We ran LDA on Cu1 Ir1 (R-3m) and found that its electronic density of states near the Fermi level (within about 0.2 eV) is 1.071 states/eV per atom and its ⟨vF⟩ is 4.037 10⁵ m/s.

We ran HSE on Gd3 Se1 Te2 (P-3m1) (remark: not the ground state) and found that its formation energy from the elements is -1.64 eV per atom.

We ran GGA-PBEsol on Mg4 S5 Sn1 (Immm) (remark: without LO-TO splitting) and found that its highest optical phonon frequency at Γ is 338 cm⁻¹.

When ordered Ta2W0.5Mo0.5 (P4/mmm) is calculated with vdW-DF3-opt1, the electronic density of states near the Fermi level (within about 0.2 eV) is 0.951 states/eV per atom.

When As2 B5 P1 Sb2 (Imm2) is calculated with r²SCAN, the electron band mass is 0.37 m_0.

We ran r²SCAN on chalcopyrite AuInS2 and found that its formation energy from the elements is -0.41 eV per atom.

We ran PET-OMAD-S (machine-learned potential) on TlInS (Cmcm) (-0.8% biaxial strain in the (001) plane) (remark: without LO-TO splitting) and found that its highest optical phonon frequency at Γ is 218 cm⁻¹.

When silver tetracyanoborate (P-43m) (+0.75% uniaxial strain along [111]) is calculated with GGA-PBEsol, the atomic volume is 18.4 Å3/atom.

We ran HSE on Pt2Mo-type VNi2 (Immm) (remark: without LO-TO splitting) and found that its highest optical phonon frequency at Γ is 283 cm⁻¹.

We ran r²SCAN+rVV10 on CsCl-type cobalt monosilicide (Pm-3m) and found that its electronic density of states near the Fermi level (within about 0.4 eV) is 0.498 states/eV per atom, its spin polarization near EF is -64.09 % and its largest single-site spin moment (m_max) is 0.953 μB.

We ran HSE12s on Ag1 Mo3 (P2/m) (remark: without LO-TO splitting) and found that its highest optical phonon frequency at Γ is 248 cm⁻¹.

We ran HSE on calcium dioxide (C2/c) and found that its computed smallest direct gap is 5.209 eV.

We ran r²SCAN on Ag2 Cu1 In1 (P4/mmm) and found that its electronic density of states near the Fermi level (within about 0.2 eV) is 0.276 states/eV per atom, its ⟨vF⟩ is 12.14 10⁵ m/s, its Drude ħω_p (rms average over x, y and z) is 8.611 eV, its unscreened plasma energy in the basal plane is 8.755 eV, its orientation-averaged ρλ product is 8.833 10⁻¹⁶ Ω m² and its in-plane ρ0 × λ (⊥ c) is 8.454 10⁻¹⁶ Ω m².

When In2 N1 P1 (Pmn2_1) is calculated with r²SCAN, the lowest q = 0 optical phonon frequency ν_opt (minus sign if imaginary) is 50.41 cm⁻¹.

When Cu1 Ta1 (P4/nmm) is calculated with PET-OMat-S (machine-learned potential) (remark: without LO-TO splitting), the highest optical phonon frequency at Γ is 199 cm⁻¹.

We ran r²SCAN on Ge1 Ir1 Mg1 Ru1 (F-43m) and found that its electronic density of states near the Fermi level (within about 0.2 eV) is 0.325 states/eV per atom, its ⟨vF⟩ is 7.655 10⁵ m/s, its Drude ħω_p (rms average over x, y and z) is 6.376 eV and its orientation-averaged ρλ product is 11.13 10⁻¹⁶ Ω m².